Computed values

Q: What does r²SCAN+rVV10 give for KCu₂F₄ (space group P-1) (remark: the magnetic order is undecided)?
A: The magnetic moment per atom is 0.14 μB per atom.

Q: What does DFT (r2SCAN) give for TmMn₆Ge₆ (space group P6/mmm) (remark: 4f moments left out)?
A: The magnetic moment per atom is 0.00 μB per atom.

Q: What does DFT-PBE give for KMnCrCl₆ (space group Pc)?
A: The magnetic moment per atom is 0.89 μB per atom.

Q: What does DFT (r2SCAN) give for LiCrVF₆ (space group P312)?
A: The magnetic moment per atom is 0.67 μB per atom.

Task: estimate the r²SCAN+rVV10 result for Ge₃As₂Te₃ (space group Cm).
Answer: magnetic moment per atom 0.00 μB per atom

Task: estimate the DFT (r2SCAN) result for Na₁₀Hg₂O₇ (space group C2).
Answer: magnetic moment per atom 0.00 μB per atom

Q: What does r²SCAN+rVV10 give for RbAuAs₂ (space group Cmce)?
A: The magnetic moment per atom is 0.00 μB per atom.

Q: What does DFT-PBE give for Ni₂SiSe (space group P-6m2)?
A: The magnetic moment per atom is 0.00 μB per atom.

Task: estimate the DFT (r2SCAN) result for NaFe₂PN₄ (space group Pmn2₁).
Answer: magnetic moment per atom 0.00 μB per atom

Task: estimate the DFT (r2SCAN) result for Nb2CBi2 (space group P-3m1).
Answer: magnetic moment per atom 0.00 μB per atom

Q: What does r²SCAN+U give for NaMn₄O₈ (space group P4₁) (remark: the magnetic order is undecided)?
A: The magnetic moment per atom is 1.00 μB per atom.

Task: estimate the DFT (r2SCAN) result for Cs₂AgCuO₂ (space group Pnnm).
Answer: magnetic moment per atom 0.00 μB per atom